| Formula | Symmetry | Case | Functional | Remark | Theoretical band gap [eV] |
|---|---|---|---|---|---|
| Zr8N7 | C2/m | - | r²SCAN | - | 0.00 |
| K5BiO | Immm | - | r²SCAN+rVV10 | - | 0.21 |
| PdS0.75Se0.25 | P42/m | disordered solid solution | HSE06 | - | 0.64 |
| Y0.75Ca0.25VO3 | Pnma | disordered solid solution | HSE06 | One of its two starts of the spins gave no result, and may have been far lower, so its energies are only upper limits | 1.64 |
| Ti2Bi2Sr2OF2 | I4/mmm | - | r²SCAN | - | 0.00 |
| Bi2Te2Se0.467S0.533 | R-3m | random alloy | HSE06 | - | 0.72 |
| LaIn0.375Y0.625O3 | Pnma | disordered solid solution | HSE06 | - | 5.45 |
| Zr0.9Hf0.1O2 | Pbca | disordered solid solution | HSE06 | - | 5.42 |